PET-OMAD-S (machine-learned potential) run on LiCo₆P₄ (P6̄m2), +1.5% biaxial strain in the (10-10) plane finished: E(ε) − E(0) = 5.505 meV atom⁻¹, ⟨σ∥⟩ (tension positive) = 5.303 GPa
DFT-PBE run on Lu₂Cr₄Si₃P₂ (Ibam) finished: net magnetic moment μ = 0.00 Bohr magnetons per atom
HSE06@PBE run on GaSe, atomically thin sheet, on the lattice of GaS finished: calculated Eg^dir = 3.599 eV
DFT (r2SCAN) run on VNb₂TaO₈ (Cmm2), -1.5% biaxial strain in the (001) plane finished: near-Fermi-level density of states (DOS, window half-width ≈ 0.4 eV) = 0.311 states/eV per atom, spin polarization around the Fermi energy = 75.73 %, maximum site-projected spin moment = 2.295 μ_B, E(ε) − E(0) = 5.904 meV atom⁻¹, ⟨σ∥⟩ (tension positive) = -5.254 GPa